First-principles data

compound; system; method; remark; result
amorphous Zr2Al2O7; reaction Al-O + H2O → Al-OH + H-O of one molecule with one Al-O bond, at one 1.81 Å bond picked as typical, with the attacked Al bonded to 5 O, and the leaving O to 1 Al and 2 Zr at angles of 112° and 133° to the bond, before the molecule comes; r2SCAN+rVV10; a learned potential made the glass; "attacked-Al Bader charge 2.51 e; QTAIM charge of the leaving O atom -1.40 e"
amorphous Al2O3; reaction Al-O + HF → Al-F + H-O of one molecule with one Al-O bond, at one 1.85 Å bond picked for a low transition state, with the attacked Al bonded to 5 O, and the leaving O to 3 Al at angles of 92° and 145° to the bond, with the molecule beside it, before it reacts; r2SCAN+rVV10; a learned potential made the glass; "attacked-Al Bader charge 2.51 e; QTAIM charge of the leaving O atom -1.61 e; net atomic charge of the molecule's F from Bader analysis -0.82 e; Bader charge on the transferred H atom 0.70 e"
amorphous HfAl2O5; reaction Al-O + H2O → Al-OH + H-O of one molecule with one Al-O bond, at one 1.73 Å bond picked for a low transition state and for a low product, with the attacked Al bonded to 4 O, and the leaving O to 3 Al at angles of 116° and 125° to the bond, with the molecule beside it, before it reacts; r2SCAN+rVV10; a learned potential made the glass; "attacked-Al Bader charge 2.50 e; QTAIM charge of the leaving O atom -1.65 e; net atomic charge of the molecule's O from Bader analysis -1.42 e; Bader charge on the transferred H atom 0.64 e"
non-crystalline AlN; reaction Al-N + NH3 → Al-NH2 + H-N of one molecule with one Al-N bond, at one 1.86 Å bond picked for a low product, with the attacked Al bonded to 4 N, and the leaving N to 4 Al at angles of 94°, 101° and 139° to the bond, at the transition state; r2SCAN+rVV10; "a learned potential made the glass; other bonds change too; the attacked bond doesn't fully break"; "attacked-Al Bader charge 2.41 e; QTAIM charge of the leaving N atom -2.25 e; net atomic charge of the molecule's N from Bader analysis -1.60 e; Bader charge on the transferred H atom 0.46 e"